Calculated properties

formula, system, functional, remark, ¹¹⁵In C_Q [MHz]
amorphous InGaZnO4 quenched at 3 K/ps, "In atom (bonded to 5 O at 2.06 to 2.31 Å) (the higher in coupling of 2 such), defect-free, quenched sample 5", LAK on r2SCAN geometries, "such values missed their lab check, which had only other elements; a learned potential made the glass", 317